DFT results

Task: estimate the r²SCAN result for Ba3Al10GeO20 [C2/m].
Answer: root mean square displacement (RMSD) of Ba along the crystallographic a axis at 298 K 0.080 Å, rms displacement of Ba along the b axis at 298 K 0.095 Å, rms thermal displacement of Ba atoms parallel to c at 298 K 0.092 Å, root mean square displacement (RMSD) of Al along the crystallographic a axis at 298 K 0.066 Å, rms displacement of Al along the b axis at 298 K 0.063 Å and rms thermal displacement of Al atoms parallel to c at 298 K 0.062 Å

Q: What does r²SCAN give for the sodium barium aluminum sulfide NaBaAlS$_{3}$ [No. 62]?
A: The root mean square displacement (RMSD) of Al along the crystallographic a axis at 298 K is 0.101 Å, the rms displacement of Al along the b axis at 298 K is 0.104 Å, the rms thermal displacement of Al atoms parallel to c at 298 K is 0.111 Å, the root mean square displacement (RMSD) of S along the crystallographic a axis at 298 K is 0.113 Å, the rms displacement of S along the b axis at 298 K is 0.110 Å and the rms thermal displacement of S atoms parallel to c at 298 K is 0.125 Å.

Q: What does r²SCAN give for the magnesium palladium oxide Mg$_{2}$PdO$_{4}$ [No. 74]?
A: The root mean square displacement (RMSD) of Mg along the crystallographic a axis at 298 K is 0.074 Å, the rms displacement of Mg along the b axis at 298 K is 0.069 Å, the rms thermal displacement of Mg atoms parallel to c at 298 K is 0.072 Å, the root mean square displacement (RMSD) of Pd along the crystallographic a axis at 298 K is 0.057 Å, the rms displacement of Pd along the b axis at 298 K is 0.049 Å and the rms thermal displacement of Pd atoms parallel to c at 298 K is 0.054 Å.

Task: estimate the r²SCAN result for the scandium aluminum oxide ScAlO$_{3}$ [No. 148].
Answer: rms thermal displacement of Sc atoms parallel to c at 298 K 0.063 Å, u$_{rms}$,⊥c(Sc, 298 K) 0.062 Å, rms thermal displacement of Al atoms parallel to c at 298 K 0.061 Å, u$_{rms}$,⊥c(Al, 298 K) 0.059 Å, rms thermal displacement of O atoms parallel to c at 298 K 0.069 Å and u$_{rms}$,⊥c(O, 298 K) 0.065 Å